Simulation summary

Task: estimate the PET-OMat-S (machine-learned potential) result for monoclinic AgK<sub>3</sub>Br<sub>3</sub>I [Cm] (remark: without LO-TO splitting).
Answer: highest phonon wavenumber at q = 0 (without LO–TO splitting) 145 cm-1

Task: estimate the GAM result for LiPbBr3 [P21/m] (remark: doubtful).
Answer: m<sub>e</sub>* 0.59 m_0

Q: What does PET-MAD-S 1.6 (machine-learned potential) give for La3Y3Bi3Te2Se [Cm]?
A: The VRH shear modulus G is 26.51 GPa, the Hill Young's modulus E<sub>H</sub> is 67.99 GPa, the max. Γ phonon freq. (computed cell) is 145.8 cm-1, the excess enthalpy over a mechanical mixture of R3m LaYBiTe and R3m LaYBiSe is 5.217 meV atom⁻¹, the isotropic Poisson ratio (VRH) is 0.282 and the polycrystalline P-wave velocity is 3.502 km s⁻¹.

Task: estimate the EAM (force field) result for orthorhombic W<sub>3</sub>Ta<sub>2</sub>Ti [Cmm2].
Answer: average volume per atom 16.8 A^3/atom

Q: What does PBEsol+SOC give for tetragonal AlFeMn<sub>2</sub> [P4/mmm]?
A: The computed E<sub>gap</sub> is 0.00 eV.

Q: What does PET-MAD-S 1.6+D3(BJ) (machine-learned potential) give for triclinic PN<sub>2</sub>F<sub>5</sub> [P1]?
A: The lowest optical-branch frequency at the BZ center (negative for an imaginary mode) is 16.51 cm-1.

Q: What does DFT-r2SCAN give for tetragonal PbTe<sub>3</sub> [P4/mmm]?
A: The density is 7.258 g/cm^3, the avg. NN distance r<sub>NN</sub> is 3.218 Å, the length of lattice vector a is 4.551 Å, the unit cell dimension c is 6.517 Å and the ⟨d⟩ from the Pb site to its 6 NNs is 3.232 Å.

Q: What does DFT-r2SCAN give for orthorhombic In<sub>6</sub>Cd<sub>2</sub>Sr<sub>2</sub>O<sub>12</sub>Te [Fmm2]?
A: The mean interatomic distance between cadmium and its 3 nearest neighbouring atoms is 2.219 Å.

Task: estimate the PET-OMat-S (machine-learned potential) result for rhombohedral Sr<sub>2</sub>OS [R-3m].
Answer: average volume per atom 22.3 A^3/atom

Q: What does DFT-PBEsol give for trigonal AlGaSc<sub>2</sub>N<sub>4</sub> [P3m1]?
A: The average volume per atom is 12.5 A^3/atom.

Q: What does SevenNet-0 (machine-learned potential) give for orthorhombic CdSrC<sub>2</sub>N<sub>4</sub> [Cmcm]?
A: The average volume per atom is 16.8 A^3/atom.

Q: What does r²SCAN+rVV10+SOC give for hexagonal HfTi<sub>6</sub>SiC<sub>4</sub> [P-6m2]?
A: The formation energy is -0.87 eV atom⁻¹.